Simulation summary

Compound	Symmetry	System	Method	Remark	Calculated band gap [eV]
ordered W0.5Mo0.5Si2	No. 12	[001], [010] shear strain component = +4.5%	DFT (PBE)	-	0.0
GaAlNP	Pmc21	-	DFT (PBEsol)	doubtful: the gap is so narrow that the bands may be crossed or inverted	0.1